Computed values

Q: What does r²SCAN give for monoclinic GaCo4Fe(001) (C2/m, no. 12)?
A: The work function Φ is 4.42 eV.